Computed values

At the MACE-MPA-0 (machine-learned potential) level, Co2Ir2NiCu3 in P1, triclinic (+0.8% isotropic strain within the (001) plane) shows an energy relative to the unstrained structure of 1.859 meV atom⁻¹ and a ⟨σ_∥⟩ (tension positive) of 2.944 GPa.

According to Tersoff (force field), Ge7Si5 in P3m1, trigonal (+1.5% isotropic strain within the (10-10) plane) has an energy relative to the unstrained structure of 5.392 meV atom⁻¹ and a ⟨σ_∥⟩ (tension positive) of 2.622 GPa.